| Crystal | Symmetry | Theory | Electron band mass [mₑ] |
|---|---|---|---|
| nickel technetium bromide NiTcBr6 | P-31m | r2SCAN+U+rVV10 | 3.20 |
| Na6Br5Cl | C2/m | r2SCAN+rVV10 | 0.34 |
| C6H4BCl3N2Se | C2/m | r2SCAN+rVV10 | 3.40 |
| K2USnSe4 | P2/m | r2SCAN+rVV10 | 7.80 |
| strontium bismuth platinum oxide SrBi2PtO6 | R3 | r2SCAN | 0.96 |
| sodium thallium rhodium oxide Na3TlRh2O6 | C2/m | r2SCAN | 0.55 |
| sodium barium gallium sulfide NaBaGaS3 | Pnma | r2SCAN | 0.67 |
| holmium manganese oxide HoMn2O5 | Pbam | r2SCAN+U | 4.50 |
| cesium niobium chloride Cs2NbCl6 | Fm-3m | r2SCAN+rVV10 | 5.20 |
| AgCrTe2 | R3m | r2SCAN+rVV10 | 1.20 |
| copper manganese iodide Cu2MnI4 | P-42m | r2SCAN+U+rVV10 | 0.68 |
| La2ZrN2S2 | I4/mmm | r2SCAN | 0.34 |
| YNbO2(TeO3)2 | Cmce | r2SCAN | 4.50 |
| WO2Br2 | Cc | r2SCAN+rVV10 | 0.62 |
| FrAsBrF3 | C2/m | r2SCAN | 2.40 |
| potassium cerium titanium selenide K3Ce2TiSe6 | C2/m | r2SCAN+rVV10 | 2.40 |